Calculated properties

PET-OMat-S (machine-learned potential) predicts that Ti3InN4 (space group Pm-3m) has a ΔHf of -1.04 eV/atom. PET-OMat-S (machine-learned potential) predicts that Cu2Cd (space group P6_3/mmc) (+1% strain applied along the [11-20] axis) has a mean atomic volume of 14.9 Å3/atom.